Computed values

orthorhombic europium rhodium hydride EuRh5H2 (space group Cmmm) by r2SCAN => formation energy -0.20 eV atom⁻¹